Calculations on a nanosheet of tolbachite (CuCl₂) (C2/m) (2 layers thick) with r²SCAN+D3(BJ) (remark: doubtful) yield a N(E) within ~0.2 eV of E_F of 0.555 states/eV per atom and a degree of spin polarisation around E_F of -0.49 %.
Calculations on a (110)-oriented slab of ScLa₂ (thickness of about 10 Å, with substitution of the outermost La by Ag) with HISS yield a N(E) within ~0.2 eV of E_F of 0.919 states/eV per atom.
With r²SCAN+rVV10, we obtain for the (110) surface of VMo (Pm-3m) (12.9 Å film) a N(E) within ~0.2 eV of E_F of 0.850 states/eV per atom.
With PBEsol, we obtain for the (112̄0) CuCo surface (R3̄m) (6.2 Å thick layer) a N(E) within ~0.2 eV of E_F of 0.768 states/eV per atom, a degree of spin polarisation around E_F of -61.59 % and a max. atomic spin moment m_s of 1.865 μ_B.
Calculations on In₂Pt₂Sr (C2/m) with BEEF-vdW yield a N(E) within ~0.2 eV of E_F of 0.411 states/eV per atom.
Calculations on the (110) W₄VTa surface (P4/mmm) (6.7 Å thick layer) with HSE06 yield a N(E) within ~0.2 eV of E_F of 0.692 states/eV per atom.
With HSE06, we obtain for the (101̄0) Zn₄Pd₂Pt₃ surface (P3̄m1) (11.1 Å thick layer) a N(E) within ~0.2 eV of E_F of 0.287 states/eV per atom.
With r2SCAN, we obtain for the (110) MnHf₃N surface (Cmcm) (9.3 Å thick layer) (remark: doubtful) a N(E) within ~0.2 eV of E_F of 0.623 states/eV per atom, a degree of spin polarisation around E_F of -0.78 % and a max. atomic spin moment m_s of 3.973 μ_B.
Calculations on the (110) surface of HfPtCuIn (F-43m) (4.6 Å film) with PBEsol yield a N(E) within ~0.2 eV of E_F of 0.649 states/eV per atom.
With r²SCAN+SOC, we obtain for PdBi₂ (Fm3̄m) a N(E) within ~0.2 eV of E_F of 0.377 states/eV per atom and a mean carrier speed at the Fermi energy of 6.371 10⁵ m/s.
With r2SCAN, we obtain for a (11-20) film of V2IrC (about 7 Å thick (on the ordered crystal's own axes), with Ru for the outermost Ir) a N(E) within ~0.2 eV of E_F of 0.777 states/eV per atom.
With r2SCAN, we obtain for the (112̄0) WTa₂ZrC₄ surface (R3m) (6.3 Å thick layer) a N(E) within ~0.2 eV of E_F of 0.407 states/eV per atom.
Calculations on a (110)-oriented slab of Zn₄AgLa₅ (around 8 Å in thickness) with LDA yield a N(E) within ~0.2 eV of E_F of 1.003 states/eV per atom.
Calculations on the (101) AgNi₂La₂ surface (P4/mbm) (10.1 Å thick layer) with HSE06 yield a N(E) within ~0.2 eV of E_F of 0.568 states/eV per atom.
Calculations on a (100)-oriented slab of CuCaP₂ (thickness: approx. 10 Å, indexing: ordered cell, substitution: Sr for outermost Ca) with HSE06 (remark: doubtful) yield a N(E) within ~0.2 eV of E_F of 0.258 states/eV per atom.
With OFR2, we obtain for the (101) Ni₄CoSi₁₀ surface (I4/m) (9.1 Å thick layer) a N(E) within ~0.2 eV of E_F of 0.364 states/eV per atom.